Simulation summary

Pd5Au2Te(100) surface (space group I4/mmm, #139), 8.1 Å film
functional: r2SCAN
electron work function: 4.9 eV

CsCl-type GdCu(110) surface, 12.2 Å film
functional: PBEsol
electron work function: 3.1 eV

Hf4IrAu(110) surface (space group P4/mmm, #123), 4.6 Å film
functional: PBEsol
electron work function: 4.0 eV

MgZrPtPd(110) surface (space group F-43m, #216), 13.7 Å film
functional: LDA
electron work function: 4.2 eV

YNi2Sb2, slab cut parallel to the (100) plane, about 9 Å thick (on the ordered crystal's own axes), with Pd for the outermost Ni
functional: HSEsol
electron work function: 4.5 eV

Sc3S2 (space group R-3c), (0001) surface, 5.8 Å film
functional: LDA
electron work function: 4.4 eV

Mg8PdAu2(001) surface (space group Immm, #71), 6.2 Å film
functional: HSE06
electron work function: 3.8 eV

Pt3Ag7, (110) film, about 9 Å thick ({111} on the underlying cubic axes), with Au for the outermost Ag
functional: BEEF-vdW
electron work function: 5.5 eV

Sc2NO(001) surface (space group C2/c, #15), 4.4 Å film
functional: HISS
electron work function: 2.5 eV

Hf2Rh6C(111) surface (space group Fm-3m, #225), 9.2 Å film
functional: HSE12
electron work function: 5.2 eV

Ti2ZnGe3(010) surface (space group Amm2, #38), 9.1 Å film
functional: r2SCAN+D3(BJ)
electron work function: 4.6 eV

RhAsP (space group P21/c), (001) surface, 11.0 Å film
functional: PBEsol
electron work function: 4.9 eV

CaMg2Y3 (space group P4/mmm), (110) surface, 7.9 Å film
functional: PBEsol
electron work function: 3.3 eV

InAu7Ge2(100) surface (space group I4/mmm, #139), 8.7 Å film
functional: PBEsol
remark: doubtful: the cells may differ in a second way, such as a distortion that only some of them made, so their differences needn't come from the stated change
electron work function: 4.6 eV

YAsS(010) surface (space group Pnma, #62), 5.7 Å film
functional: SCAN+rVV10
electron work function: 4.8 eV

ordered LaP0.2As0.8(100) surface (space group Immm, #71), 8.6 Å film
functional: LDA
electron work function: 3.4 eV